Computed values

Formula; Symmetry; System; Theory; Remark; Base-10 logarithm of the net-transport diffusion coefficient of palladium along [001], as distinct from its tracer value, in cm²/s at 100 °C; Base-10 logarithm of the net-transport diffusion coefficient of palladium along [001], as distinct from its tracer value, in cm²/s at 300 °C; Base-10 logarithm of the net-transport diffusion coefficient of palladium along [001], as distinct from its tracer value, in cm²/s at 400 °C; Arrhenius pre-exponential term for net Pd transport diffusivity along [001], not tracer diffusivity [cm²/s]
Pd2Si; P-62m; 0.2 at.% Si-rich; r2SCAN + transition-state theory with r2SCAN vibrations; "this method missed its lab check on diffusion in compounds; the vibrations may not be converged with the k-points; the crystal distorts easily, so it may depend on the cell; may be far off, as the crystal is nearly unstable; a lower path may exist"; -22.2; -15.5; -13.6; 0.001